Simulation summary

| formula | symmetry | theory | result | observed |
|---|---|---|---|---|
| TiPt₇ | I4/mmm, No. 139 | DFT-r2SCAN | density ρ 19.32 g/cm³; formation energy with respect to competing phases 26 meV atom⁻¹; atomisation energy per atom 6.06 eV/atom; DOS at EF 0.86 per eV per atom | - |
| BaPbSe2 | Fd-3m | DFT-r2SCAN | density ρ 6.31 g/cm³; formation energy with respect to competing phases 23 meV atom⁻¹; atomisation energy per atom 3.99 eV/atom | - |
| tetragonal Ru2Si3 | P-4c2 | DFT-r2SCAN | density ρ 6.92 g/cm³; formation energy with respect to competing phases 27 meV atom⁻¹; atomisation energy per atom 5.92 eV/atom | density 6.96 g/cm³ (tetragonal, 300 K) |
| Zr₂W₃Re | R3̄m, No. 166 | DFT-r2SCAN | density ρ 13.98 g/cm³; formation energy with respect to competing phases -20 meV atom⁻¹; atomisation energy per atom 7.37 eV/atom; DOS at EF 0.40 per eV per atom | - |
| nickel pyrovanadate (Ni₂V₂O₇) | P2₁/c, No. 14 | r²SCAN+U | density ρ 4.40 g/cm³; formation energy with respect to competing phases -5 meV atom⁻¹ | - |
| Pb₂ZrO₆ | Pbcn, No. 60 | DFT-r2SCAN | density ρ 8.35 g/cm³; formation energy with respect to competing phases 23 meV atom⁻¹; atomisation energy per atom 5.02 eV/atom | - |
| magnesium silicon nitride (MgSiN₂) | R3̄m, No. 166 | DFT-r2SCAN | density ρ 3.98 g/cm³; formation energy with respect to competing phases 291 meV atom⁻¹; atomisation energy per atom 5.07 eV/atom | MgSiN2 (Pna21): density 3.12 g/cm³ (X-ray density, X-ray powder diffraction) |
| Y₂HgMn₄Te₄O₂₄ | P1̄, No. 2 | r²SCAN+U | density ρ 5.66 g/cm³; formation energy with respect to competing phases 1 meV atom⁻¹ | - |
| Ti₂Mo₄ZnGeC₄ | P6̄m2, No. 187 | DFT-r2SCAN | density ρ 7.65 g/cm³; formation energy with respect to competing phases 52 meV atom⁻¹; atomisation energy per atom 6.05 eV/atom; DOS at EF 0.53 per eV per atom | - |
| BaHgSe₂ | Pca2₁, No. 29 | r²SCAN+rVV10 | density ρ 6.66 g/cm³; formation energy with respect to competing phases 29 meV atom⁻¹; atomisation energy per atom 3.43 eV/atom | - |
| Hf5Pb2B8 | C2/m | DFT-r2SCAN | density ρ 11.66 g/cm³; atomisation energy per atom 6.63 eV/atom; DOS at EF 0.259 per eV per atom | - |
| LiWO₃ | R3c, No. 161 | DFT-r2SCAN | density ρ 7.64 g/cm³; formation energy with respect to competing phases 46 meV atom⁻¹; atomisation energy per atom 5.89 eV/atom; DOS at EF 0.27 per eV per atom | - |
| Fe2Al3 | I4/mmm | DFT-r2SCAN | density ρ 5.15 g/cm³; formation energy with respect to competing phases 58 meV atom⁻¹; atomisation energy per atom 4.22 eV/atom; DOS at EF 0.54 per eV per atom | - |
| La₃V₂N₆ | I4/mmm, No. 139 | DFT-r2SCAN | density ρ 6.58 g/cm³; atomisation energy per atom 6.07 eV/atom; DOS at EF 0.25 per eV per atom | - |
| Sb₇Te | R3̄m, No. 166 | r²SCAN+rVV10 | density ρ 6.27 g/cm³; formation energy with respect to competing phases 101 meV atom⁻¹; atomisation energy per atom 2.68 eV/atom; DOS at EF 0.17 per eV per atom | - |
| Pt7Al | P4/mbm | DFT-r2SCAN | density ρ 19.22 g/cm³; formation energy with respect to competing phases 6 meV atom⁻¹; atomisation energy per atom 5.77 eV/atom; DOS at EF 1.08 per eV per atom | - |